Computed values

## SnSTe (space group P-3m1)
r²SCAN+rVV10 results
mean density of states in a window of roughly ±0.2 eV centred on EF: 0.381 states/eV per atom

## Ti2SiGe (space group Pmmm), +3% biaxial strain in the (001) plane
DFT (PBE) results
mean density of states in a window of roughly ±0.2 eV centred on EF: 0.586 states/eV per atom
average of the two in-plane principal stresses (tension taken as positive): 4.440 GPa

## antiperovskite Mn3InC (space group Pm-3m)
r²SCAN+rVV10 results
mean density of states in a window of roughly ±0.2 eV centred on EF: 0.416 states/eV per atom
DOS spin polarization near EF: -51.32 %
maximum local spin moment: 3.399 μB

## A15 V3Ge (space group Pm-3n)
DFT (PBEsol) results
mean density of states in a window of roughly ±0.2 eV centred on EF: 1.487 states/eV per atom

## ZnInGe (space group F-43m)
revPBE results
mean density of states in a window of roughly ±0.2 eV centred on EF: 0.505 states/eV per atom
mean carrier speed at the Fermi energy: 9.278 10⁵ m/s

## MoReTe4 (space group R3m)
WC results
mean density of states in a window of roughly ±0.2 eV centred on EF: 0.745 states/eV per atom

## W2Ti (space group I4/mmm)
DFT (PBE) results
mean density of states in a window of roughly ±0.2 eV centred on EF: 0.942 states/eV per atom
mean carrier speed at the Fermi energy: 4.437 10⁵ m/s

## TaSb (space group P63/mmc)
r²SCAN+rVV10 results
mean density of states in a window of roughly ±0.2 eV centred on EF: 1.345 states/eV per atom

## TaHf2C3 (space group P-3m1)
DFT (LDA) results
mean density of states in a window of roughly ±0.2 eV centred on EF: 0.237 states/eV per atom

## CrFePtNi (space group P4mm), at the lattice parameters of MoFePtNi
WC results
mean density of states in a window of roughly ±0.2 eV centred on EF: 1.044 states/eV per atom
mean carrier speed at the Fermi energy: 2.608 10⁵ m/s
DOS spin polarization near EF: -10.78 %
maximum local spin moment: 2.928 μB

## CsCl-type MgAu, at a pressure of 10 GPa
PW91 results
mean density of states in a window of roughly ±0.2 eV centred on EF: 0.271 states/eV per atom
mean carrier speed at the Fermi energy: 13.59 10⁵ m/s

## La2Al2I (space group P63/mmc)
r²SCAN+rVV10 results
mean density of states in a window of roughly ±0.2 eV centred on EF: 0.376 states/eV per atom